Calculated properties

compound	symmetry	method	remark	calculated band gap [eV]
AgCuGeF<sub>6</sub>	P-31c	HSE06	-	1.9
CsPrS<sub>2</sub>	P6<sub>3</sub>/mmc	r2SCAN+rVV10	4f levels left out	2.5
CsCe<sub>2</sub>CuS<sub>4</sub>	Cmcm	HSE06	-	1.9
lead diphosphate	P-1	HSE06	-	5.1
Li<sub>2</sub>AgNp<sub>3</sub>S<sub>8</sub>	R3m	HSE06	-	1.0
SrLaAgTeS<sub>2</sub>	Cmcm	HSE06	-	1.9
RbLiZnS<sub>2</sub>	I-4m2	r2SCAN	-	3.1
Pb4Zr3TiO12	Cm	HSE06	-	4.0